compound & space group & functional & formation energy [eV per atom] & expt. \\
\hline
Au$_{5}$Ba$_{12}$Mg & Immm & DFT-r2SCAN & -0.46 & - \\
AsHg$_{3}$O$_{4}$ & P2$_{1}$/c & DFT-r2SCAN & -0.82 & - \\
KNp$_{3}$O$_{12}$Tl$_{4}$ & I4/mmm & r2SCAN+U & -2.21 & - \\
AuHg$_{2}$In$_{3}$Li$_{3}$ & P$\bar{6}$2m & DFT-r2SCAN & -0.36 & - \\
Ba$_{4}$NTe$_{2}$ & I4/mmm & r2SCAN+rVV10 & -1.41 & - \\
FeO$_{6}$OsSr & P312 & r2SCAN+U & -1.81 & - \\
Hf$_{3}$Pd & P4/mmm & DFT-r2SCAN & -0.34 & - \\
EuPdSbO6 & P-31c & DFT-r2SCAN & -1.71 & - \\
C$_{4}$H$_{12}$CoO$_{9}$ & Cc & r2SCAN+U+rVV10 & -0.96 & - \\
Au$_{2}$Sn$_{4}$Y$_{3}$ & C2/m & DFT-r2SCAN & -0.69 & - \\
BaSr5Bi4 & C2/m & r2SCAN+rVV10 & -1.06 & - \\
CrO$_{6}$Pb$_{3}$ & Cmc2$_{1}$ & r2SCAN+rVV10 & -1.59 & - \\
rock-salt YSb & Fm-3m & r2SCAN+rVV10 & -1.41 & formation enthalpy -50 kcal/mol (NaCl type) \\
O$_{3}$PuTl & Fd$\bar{3}$m & DFT-r2SCAN & -2.33 & - \\
Ba3Mg4Si4 & Immm & DFT-r2SCAN & -0.38 & - \\
Fr2NaCrCl6 & Fm-3m & r2SCAN+U+rVV10 & -1.96 & - \\
Mg$_{3}$Zr$_{4}$ & P6$_{3}$/m & DFT-r2SCAN & 0.04 & - \\
C17H14ClN3O4S & P-1 & r2SCAN+rVV10 & -0.14 & - \\
Hf$_{2}$Ir$_{2}$Sn & P4/mbm & DFT-r2SCAN & -0.84 & - \\
C16H36Ag2N4O5 & C2 & r2SCAN+rVV10 & -0.33 & - \\
UCm$_{6}$O$_{12}$ & R$\bar{3}$ & DFT-r2SCAN & -3.56 & - \\
Y4NiAg3 & P4/mmm & DFT-r2SCAN & -0.31 & - \\
Sc$_{6}$Se$_{4}$Sn & Cmcm & DFT-r2SCAN & -1.48 & - \\
CuGaLaPd & R3m & DFT-r2SCAN & -0.59 & - \\